First-principles data

[DFT (r2SCAN)] Rh (Fm-3m), isolated 1.14 nm thick (100) slab, 6 atomic layers thick, top surface covered by an ordered hydrogen overlayer at 6.9 atoms nm⁻², T = 300 K, current ∥ [011], from atomic-sphere projections: fraction of the ballistic conductance carried by layer 6 from the top = 17.9 %